alpha-quartz silica in P3₂21, trigonal, carbon-boron pair (CO–BSi), charge -1, spin 1, about C1 symmetry, nucleus: O with 1 B at 1.47 Å and 1 Si at 1.58 Å, 2.48 Å from the atom with the most spin by DFT-HSE06 => a_iso(¹⁷O) -14.2 MHz, A_dip(¹⁷O) (A∥ = A_iso + 2A_dip) -3.60 MHz, oxygen-17 quadrupole coupling constant (QCC) -6.02 MHz, asymmetry parameter of the electric-field-gradient (EFG) tensor 0.23, local spin population from Voronoi analysis 0.048 electrons, s-projected spin magnetization within the atom's PAW sphere 0.004 electrons